Simulation summary

Crystal, Case, Method, Result
β-Si₃N₄, "Al-O pair (Al(Si)–Oᵢ), charge +1, spin 1, about C1 symmetry, nucleus: N with 2 Si at 1.73 to 1.75 Å and 1 Al at 1.83 Å, 3.0 Å from the atom with the most spin", PBEsol on HSE06 geometries, a_iso(¹⁴N) 5.03 MHz; ¹⁴N anisotropic hyperfine constant b (A∥ = a + 2b) 8.18 MHz; Voronoi spin population of the atom 0.338 electrons
GaN, "antisite Ga on the N sublattice (Ga(N)), charge +1, spin 3/2, about C3v symmetry, nucleus: N with 4 Ga at 1.92 to 1.95 Å, 3.23 Å from the atom with the most spin, mean of 3 alike", HSE, a_iso(¹⁴N) 5.62 MHz; ¹⁴N anisotropic hyperfine constant b (A∥ = a + 2b) 1.39 MHz; ¹⁴N nuclear quadrupole coupling constant 0.58 MHz; ηQ 0.11; Voronoi spin population of the atom 0.081 electrons; net s-electron spin within the atom's projector augmented-wave sphere 0.006 electrons